When neutral v$_{\mathrm{Sc}}$ (next to 2 Ge, 10 Sc and 3 Te) in Sc$_{10}$Ge$_{3}$Te$_{3}$ (P$\bar{6}$2m) (calculated in a cell of 32 atoms) is calculated with r2SCAN meta-GGA, the D(E) averaged from about 0.4 eV below to about 0.4 eV above E$_{F}$ is 0.815 states/eV per atom.
When Se$_{\mathrm{P}}$ in Cu$_{2}$PS$_{4}$ (I$\bar{4}$2m) (on 1 of 8 sublattice sites) is calculated with r2SCAN meta-GGA, the D(E) averaged from about 0.4 eV below to about 0.4 eV above E$_{F}$ is 0.682 states/eV per atom.